SrN6 (P21/m) by PBEsol (remark: doubtful) -> harmonic average of the effective mass of holes over crystal directions 3.267 m₀